Task: estimate the r2SCAN+rVV10 result for rubidium potassium tin bromide (RbKSn2Br6) [R3, rhombohedral].
Answer: mean atoms-in-molecules (AIM) charge on Rb 0.87 e, mean atoms-in-molecules (AIM) charge on K 0.87 e, mean atoms-in-molecules (AIM) charge on Sn 1.18 e and mean atoms-in-molecules (AIM) charge on Br -0.68 e

Q: What does r²SCAN give for Ag2AsOF5 [Imm2]?
A: The m_h* (∥ c) is 12 mₑ, the m*_h,b is 23 mₑ and the effective hole mass parallel to a is 42 mₑ.

Task: estimate the r2SCAN+rVV10 result for RbCdAsCl6 [P312, trigonal].
Answer: effective mass of electrons 1.80 mₑ

Q: What does r²SCAN give for intermetallic Ba3Ag2Al7 [R-3m, rhombohedral]?
A: The interband contribution to ε_2 at 0.5 eV is 67, the interband contribution to ε_2 at 0.75 eV is 46, the interband contribution to ε_2 at 1 eV is 32, the interband contribution to ε_2 at 1.25 eV is 31, the interband contribution to ε_2 at 1.5 eV is 27 and the interband contribution to ε_2 at 2 eV is 21.

Task: estimate the r2SCAN shifted to the HSE06 gap result for potassium chromium zirconium sulfide (KCrZrS4) [Pm, monoclinic].
Answer: refractive index in the long-wavelength limit 2.51, optical dielectric constant 6.30, 589 nm refractive index 3.00, optical anisotropy Δn in the long-wavelength limit 0.400, 589 nm birefringence 1.006 and lowest photon energy with direct absorption coefficient α_dir ≥ 1 μm⁻¹ 2.15 eV

Q: What does r2SCAN+rVV10 give for La7PtCl12 [R-3]?
A: The Cl 3p orbital occupancy per atom is 5.4 and the occupied Cl 3p band center relative to the Fermi level is -5.84 eV.

Task: estimate the r²SCAN result for calcium palladium silicide (CaPd4Si2) [P4_2/mnm, tetragonal].
Answer: absolute value of eQV_zz/h at the palladium nucleus 87.5 MHz, Pd NQR frequency ν_NQR (highest line) 26.2 MHz, main component V_zz of the EFG tensor at Si 1.53 ×10²¹ V/m² and EFG asymmetry (Si) 0.33

Q: What does r2SCAN+rVV10 give for lead europium iodide (PbEu2I6) [R-3m, rhombohedral]?
A: The energy above the convex hull is 7 meV per atom, the cohesive energy of the solid is 3.32 eV per atom, the ρ is 5.44 g/cc and the ΔH_f (incl. SOC) is -1.431 eV per atom.